{"formula": "Ta5Rh4Pd", "sg": "No. 123", "case": "(101) surface plane, 5.6 Å film", "xc": "hybrid DFT (HSE06)", "remark": "doubtful: it includes the strain energy of another functional's geometry", "surface formation energy [J/m²]": 2.74}
{"formula": "FeAsSe", "sg": "P21/c", "case": "(010) surface, 5.8 Å film", "xc": "DFT-LDA", "remark": "doubtful: it includes the strain energy of another functional's geometry", "surface formation energy [J/m²]": 1.41}
{"formula": "Al5NP3As", "sg": "No. 44", "case": "(010) surface plane, 7.5 Å film", "xc": "DFT (r2SCAN)", "remark": "doubtful: it includes the strain energy of another functional's geometry", "surface formation energy [J/m²]": 0.92}
{"formula": "CaAg4P2", "sg": "No. 136", "case": "(001) surface plane, 10.2 Å film", "xc": "PET-OMat-S (machine-learned potential)", "surface formation energy [J/m²]": 0.66}
{"formula": "AgCd2GaSe4", "sg": "No. 121", "case": "(100) surface plane, 15.0 Å film", "xc": "DFT-LDA", "remark": "doubtful: it includes the strain energy of another functional's geometry", "surface formation energy [J/m²]": 0.74}
{"formula": "cadmium telluride", "sg": "No. 61", "case": "(110) surface plane, 9.0 Å film", "xc": "PET-OMat-S+D3(BJ) (machine-learned potential)", "surface formation energy [J/m²]": 0.37}
{"formula": "BaScAgS2Se", "sg": "No. 63", "case": "(110) surface plane, 7.7 Å film", "xc": "r2SCAN+rVV10", "surface formation energy [J/m²]": 0.61}
{"formula": "HgInPSe", "sg": "No. 160", "case": "(11-20) surface plane, 10.5 Å film", "xc": "DFT (r2SCAN)", "surface formation energy [J/m²]": 0.43}
{"formula": "Y3Co", "sg": "No. 62", "case": "(001) surface plane, 15.4 Å film", "xc": "BEEF-vdW", "remark": "doubtful: it includes the strain energy of another functional's geometry", "surface formation energy [J/m²]": 1.20}
{"formula": "Y4AlCl5", "sg": "C2/m", "case": "(010) surface, 7.5 Å film", "xc": "r2SCAN+D3(BJ)-ATM", "surface formation energy [J/m²]": 0.78}
{"formula": "Pb4SnSSe4", "sg": "I4/m", "case": "(100) surface, 19.1 Å film", "xc": "DFT-LDA", "remark": "doubtful: it includes the strain energy of another functional's geometry", "surface formation energy [J/m²]": 0.44}
{"formula": "Ca2NbN3", "sg": "No. 15", "case": "(100) surface plane, 9.2 Å film", "xc": "DFT (PBEsol)", "surface formation energy [J/m²]": 1.28}
{"formula": "Pt6AuCu5", "sg": "No. 71", "case": "(001) surface plane, 11.6 Å film", "xc": "hybrid DFT (HSE06)", "remark": "doubtful: it includes the strain energy of another functional's geometry", "surface formation energy [J/m²]": 1.84}
{"formula": "Al2BP2As", "sg": "P3m1", "case": "(11-20) surface, 7.4 Å film", "xc": "DFT (r2SCAN)", "surface formation energy [J/m²]": 0.88}
{"formula": "YSc3Ni4", "sg": "No. 166", "case": "(10-10) surface plane, 3.8 Å film", "xc": "DFT (PBEsol)", "surface formation energy [J/m²]": 1.52}
{"formula": "Sr2Sn3O8", "sg": "No. 12", "case": "(110) surface plane, 5.6 Å film", "xc": "hybrid DFT (HSE06)", "surface formation energy [J/m²]": 1.03}
{"formula": "BaCaZnP2", "sg": "Cmc21", "case": "(100) surface, 6.3 Å film", "xc": "DFT (PBEsol)", "surface formation energy [J/m²]": 0.97}
{"formula": "TiRuRhAl", "sg": "No. 216", "case": "(110) surface plane, 8.5 Å film", "xc": "PET-OMAD-S (machine-learned potential)", "surface formation energy [J/m²]": 2.47}
{"formula": "Ti6Ta2Mo", "sg": "No. 147", "case": "(0001) surface plane, 11.2 Å film", "xc": "hybrid DFT (HSE06)", "remark": "doubtful: it includes the strain energy of another functional's geometry", "surface formation energy [J/m²]": 2.54}
{"formula": "α-PbO2-type tin dioxide", "case": "(110) surface plane, 11.0 Å film", "xc": "rigid-ion Morse (force field)", "surface formation energy [J/m²]": 2.00}
{"formula": "palladium sulfide", "sg": "No. 131", "case": "(101) surface plane, 6.0 Å film", "xc": "PET-MAD-S 1.6 (machine-learned potential)", "surface formation energy [J/m²]": 0.79}
{"formula": "TaNbCrRu", "sg": "No. 99", "case": "(110) surface plane, 4.4 Å film", "xc": "PBEsol+SOC", "remark": "doubtful: it includes the strain energy of another functional's geometry", "surface formation energy [J/m²]": 2.83}
{"formula": "cubic aluminum arsenide", "case": "(110) surface plane, 8.0 Å film", "xc": "DFT (PBEsol)", "surface formation energy [J/m²]": 0.80}
{"formula": "MgYAl4", "sg": "Immm", "case": "(100) surface, 4.5 Å film", "xc": "DFT (r2SCAN)", "surface formation energy [J/m²]": 1.16}